When N substituting for O (N_O) (next to 1 Ru) in Ba₃Ru₂BiO₉ in P3̄m1 (substituted fraction x = 1/18) is calculated with OFR2, the DOS near E_F (about ±0.4 eV) is 0.563 states/eV per atom.
We ran rVV10 on Pt₅CdP in P4/mmm and found that its DOS near E_F (about ±0.4 eV) is 0.485 states/eV per atom.